Calculated properties

O-vacancy defect near the HfO2(100) (orthorhombic)/Al2O3 (amorphous) interface, 3-coordinated site (all Al) in amorphous Al2O3, 4.2 Å away from interface 1 / DFT (r2SCAN) (remark: one site in one model; not converged with the cell's size; a lower structure may be missing; the same calculation in HSE06 missed its lab check) / transition level above valence band of orthorhombic HfO2 (+2/0) 3.03 eV
interstitial-type O defect near the interface of an orthorhombic HfO2(100) layer on non-crystalline SiO2, within amorphous SiO2, 1.2 Å off interface 1, attached to 2 O in charge state q = +2, to 1 Hf and 1 Si in charge state q = -2 / TASK (remark: one site in one model; a metastable level in HSE06; the same calculation in HSE06 missed its lab check) / transition level above valence band of orthorhombic HfO2 (0/-1) 1.80 eV